First-principles data

r²SCAN run on intermetallic Mo2Co2PtNi [P4/mmm, no. 123], in the Fe2Co2PtNi lattice finished: DOS within ~0.2 eV of EF = 0.960 states/eV per atom